DFT results

## Ba<sub>2</sub>PdZn<sub>2</sub> (No. 12)
r2SCAN results
field gradient Vzz (Pd): 6.70 ×10²¹ V/m²
field gradient's asymmetry (Pd): 0.51
quadrupole coupling size (Pd): 107 MHz
highest NQR line (Pd): 30.6 MHz

## C<sub>7</sub>H<sub>7</sub>IN<sub>2</sub>O<sub>3</sub> (No. 2)
r2SCAN+rVV10 results
field gradient Vzz (I): 109 ×10²¹ V/m²
field gradient's asymmetry (I): 0.04
quadrupole coupling size (I): 1820 MHz
highest NQR line (I): 546 MHz

## CaWBO₅ (C2/c, monoclinic)
r2SCAN+U results
field gradient Vzz (Ca): 6.88 ×10²¹ V/m²
field gradient's asymmetry (Ca): 0.63
quadrupole coupling size (Ca): 6.78 MHz
highest NQR line (Ca): 1.39 MHz
field gradient Vzz (W): -21.3 ×10²¹ V/m²
field gradient's asymmetry (W): 0.40

## Co<sub>4</sub>PdGa<sub>5</sub> (No. 123)
r2SCAN results
field gradient Vzz (Pd): 1.67 ×10²¹ V/m²
field gradient's asymmetry (Pd): 0.00
quadrupole coupling size (Pd): 26.7 MHz
highest NQR line (Pd): 8.01 MHz

## K<sub>2</sub>Ta<sub>3</sub>WO<sub>12</sub> (No. 166)
r2SCAN results
field gradient Vzz (K): 0.18 ×10²¹ V/m²
field gradient's asymmetry (K): 0.00
quadrupole coupling size (K): 0.263 MHz
highest NQR line (K): 0.131 MHz
field gradient Vzz (Ta): 6.53 ×10²¹ V/m²
field gradient's asymmetry (Ta): 0.16

## Tl<sub>2</sub>CdBr<sub>2</sub>F<sub>2</sub> (No. 139)
r2SCAN+rVV10 results
field gradient Vzz (Tl): 5.92 ×10²¹ V/m²
field gradient's asymmetry (Tl): 0.00
field gradient Vzz (Cd): -1.75 ×10²¹ V/m²
field gradient's asymmetry (Cd): 0.00
field gradient Vzz (Br): 13.6 ×10²¹ V/m²
field gradient's asymmetry (Br): 0.00

## YHfRu<sub>2</sub> (No. 123)
r2SCAN results
field gradient Vzz (Ru): 1.93 ×10²¹ V/m²
field gradient's asymmetry (Ru): 0.91
quadrupole coupling size (Ru): 21.5 MHz
highest NQR line (Ru): 5.76 MHz

## C<sub>16</sub>H<sub>8</sub>F<sub>3</sub>NS<sub>3</sub> (No. 2)
r2SCAN+rVV10 results
field gradient Vzz (N): -7.96 ×10²¹ V/m²
field gradient's asymmetry (N): 0.03
quadrupole coupling size (N): 3.94 MHz
highest NQR line (N): 2.98 MHz

## FePd2Au (P4/mmm)
r2SCAN results
field gradient Vzz (Fe): 6.52 ×10²¹ V/m²
field gradient's asymmetry (Fe): 0.38
field gradient Vzz (Pd): -5.97 ×10²¹ V/m²
field gradient's asymmetry (Pd): 0.56
quadrupole coupling size (Pd): 95.2 MHz
highest NQR line (Pd): 27.1 MHz

## Sc5Si2Sb2 (Cmce)
r2SCAN results
field gradient Vzz (Si): 2.73 ×10²¹ V/m²
field gradient's asymmetry (Si): 0.29
field gradient Vzz (Sb): -3.03 ×10²¹ V/m²
field gradient's asymmetry (Sb): 0.75
quadrupole coupling size (Sb): 39.7 MHz
highest NQR line (Sb): 11.0 MHz

## NaAgIn2S4 (I-4)
r2SCAN+rVV10 results
field gradient Vzz (Na): 0.60 ×10²¹ V/m²
field gradient's asymmetry (Na): 0.00
quadrupole coupling size (Na): 1.51 MHz
highest NQR line (Na): 0.754 MHz
field gradient Vzz (Ag): 5.38 ×10²¹ V/m²
field gradient's asymmetry (Ag): 0.00

## LiTi<sub>3</sub>Nb(PO<sub>4</sub>)<sub>6</sub> (No. 146)
r2SCAN results
field gradient Vzz (Li): 0.043 ×10²¹ V/m²
field gradient's asymmetry (Li): 0.00
quadrupole coupling size (Li): 0.042 MHz
highest NQR line (Li): 0.021 MHz
field gradient Vzz (Nb): -0.57 ×10²¹ V/m²
field gradient's asymmetry (Nb): 0.00

## GdH<sub>2</sub>Cl (No. 166)
r2SCAN+rVV10 results
field gradient Vzz (Gd): 8.10 ×10²¹ V/m²
field gradient's asymmetry (Gd): 0.01
quadrupole coupling size (Gd): 249 MHz
highest NQR line (Gd): 124 MHz
field gradient Vzz (Cl): -0.122 ×10²¹ V/m²
field gradient's asymmetry (Cl): 0.02

## Ra<sub>2</sub>Mg(BO<sub>3</sub>)<sub>2</sub> (No. 166)
r2SCAN results
field gradient Vzz (Ra): 41.1 ×10²¹ V/m²
field gradient's asymmetry (Ra): 0.00
field gradient Vzz (Mg): 0.43 ×10²¹ V/m²
field gradient's asymmetry (Mg): 0.00
quadrupole coupling size (Mg): 2.09 MHz
highest NQR line (Mg): 0.626 MHz

## Na6Au2O (Fm-3m)
r2SCAN results
field gradient Vzz (Na): -2.28 ×10²¹ V/m²
field gradient's asymmetry (Na): 0.00
quadrupole coupling size (Na): 5.73 MHz
highest NQR line (Na): 2.87 MHz
field gradient Vzz (Au): 0.00 ×10²¹ V/m²
field gradient Vzz (O): 0.00 ×10²¹ V/m²

## VCo<sub>2</sub>Rh (No. 123)
r2SCAN results
field gradient Vzz (V): 0.65 ×10²¹ V/m²
field gradient's asymmetry (V): 0.00
quadrupole coupling size (V): 0.821 MHz
highest NQR line (V): 0.176 MHz
field gradient Vzz (Co): 4.00 ×10²¹ V/m²
field gradient's asymmetry (Co): 0.02